Formula & Space group & Functional & Remark & Result \\
\hline
Ce2Ni3Os & R-3m & r2SCAN & - & volume-normalised absorption cross-section of a small spherical particle in water over 400–700 nm 10 μm²/μm³; volume-normalised absorption cross-section of a small spherical particle in water over 700–1350 nm 3.2 μm²/μm³ \\
C$_{12}$H$_{26}$Cl$_2$N$_2$O$_4$Pd & P$\bar{1}$, No. 2 & r2SCAN+rVV10 & - & shortest N–H bond length 1.02 angstrom; shortest H–C bond length 1.09 angstrom; shortest C–O bond length 1.42 angstrom; shortest N–Pd bond length 2.07 angstrom; shortest Pd–Cl bond length 2.33 angstrom \\
La$_3$RuGe$_2$ & Pnma, No. 62 & r2SCAN & - & N_5d(E$_F$) of La in states/(eV·La atom) 0.46; N_4f(E$_F$) of La in states/(eV·La atom) 0.071; N_4d(E$_F$) of Ru in states/(eV·Ru atom) 0.75; N_4s(E$_F$) of Ge in states/(eV·Ge atom) 0.010; N_4p(E$_F$) of Ge in states/(eV·Ge atom) 0.45 \\
Gd$_2$Zn$_2$SbAsO$_2$ & P4mm, No. 99 & r2SCAN & - & CBM effective mass 0.29 m0 \\
TaNbAuZn & Cmm2, No. 35 & r2SCAN & - & Ta 5d PDOS per atom integrated over occupied states 4.2; occupied Ta 5d band center relative to the Fermi level -1.97 eV; Nb 4d PDOS per atom integrated over occupied states 4.3; occupied Nb 4d band center relative to the Fermi level -2.03 eV; Au 5d PDOS per atom integrated over occupied states 9.7; occupied Au 5d band center relative to the Fermi level -5.17 eV \\
Li4PbFeO6 & C2 & r2SCAN+U & - & mean Bader effective charge Q$_B$ of Li 0.90 e; mean Bader effective charge Q$_B$ of Pb 2.08 e; mean Bader effective charge Q$_B$ of Fe 1.94 e; mean Bader effective charge Q$_B$ of O -1.27 e \\
PbCdCoO4 & Imma & r2SCAN+U shifted to the HSE06 gap & - & refractive index along the a axis at 589 nm 2.40; refractive index n along [010] at λ = 589 nm 2.51; c-axis refractive index at 589 nm 2.51 \\
Lu$_2$FeTiO$_6$ & P$\bar{1}$, No. 2 & r2SCAN+U & - & net magnetization 0.00 Bohr magnetons per atom \\
HfSeS & C2/m, No. 12 & r2SCAN+rVV10 & - & average volume per atom 24.6 Å3/atom \\
Ca$_2$Sb$_2$O$_5$ & Pnma, No. 62 & r2SCAN & - & average volume per atom 16.4 Å3/atom \\
LuCoH$_3$ & Cmcm, No. 63 & r2SCAN & - & Néel temperature T$_N$ 334 K; magnetic ordering temperature in the mean-field approximation 710 K; θ$_{CW}$ -736 K; energy width of the spin-wave spectrum 453 meV; fastest spin-wave speed 220 km s⁻¹ \\
NbPdAl & I4mm, No. 107 & r2SCAN & - & ⟨V$_{Bader}$⟩(Nb) 17.0 Å³; ⟨V$_{Bader}$⟩(Pd) 20.2 Å³; ⟨V$_{Bader}$⟩(Al) 9.3 Å³ \\
SrSbS$_3$ & C2/m, No. 12 & r2SCAN+rVV10 & - & Sb 5s PDOS per atom integrated over occupied states 1.9; occupied Sb 5s band centre relative to the VBM -8.73 eV; Sb 5p PDOS per atom integrated over occupied states 2.4; S 3p PDOS per atom integrated over occupied states 4.8; occupied S 3p band centre relative to the VBM -3.19 eV \\
Sr$_3$ZnPtO$_6$ & R$\bar{3}$c, No. 167 & r2SCAN shifted to the HSE06 gap & - & direct optical absorption onset E$_{onset}$ at 1 μm⁻¹ 4.56 eV; calculated optical absorption onset relative to E$_g$ 0.16 eV; direct optical absorption onset E$_{onset}$ at 10 μm⁻¹ 4.96 eV; coefficient of direct absorption for 589 nm light 0.00 per μm; η$_{max}$ of an ideal 0.5 μm thick solar cell (direct transitions only) 0.0 % \\
Sn4GeTe5 & I4 & r2SCAN shifted to the HSE06 gap+SOC & - & calculated optical absorption onset relative to E$_g$ 0.03 eV; direct optical absorption onset E$_{onset}$ at 10 μm⁻¹ 0.81 eV; coefficient of direct absorption for 589 nm light 130 per μm; η$_{max}$ of an ideal 0.5 μm thick solar cell (direct transitions only) 7.9 % \\
HfTa$_2$Mn$_3$ & P4/mmm, No. 123 & r2SCAN & metallic, and in good metals electrons carry most of the heat & bulk-to-shear modulus ratio 2.11; P-wave velocity V$_P$ 5.15 km s⁻¹; transverse speed of sound 2.78 km s⁻¹; mean sound velocity v$_m$ 3.10 km s⁻¹; θ$_{Debye}$ 378 K; amorphous limit of the lattice thermal conductivity 1.0 W/mK \\